First-principles data

[DD-PBE0 on HSE06 geometries] wurtzite GaN (P63mc), iron in an interstitial position, charge +2, spin 2, about Cs symmetry, nucleus: Ga with 4 N at 1.84 to 2.20 Å and 1 Fe at 2.31 Å, 2.31 Å from the atom with the most spin (remark: the isotropic part lacks core polarization): ⁶⁹Ga isotropic hyperfine coupling = -27.5 MHz, ⁶⁹Ga anisotropic hyperfine parameter b (A∥ = a + 2b) = 0.47 MHz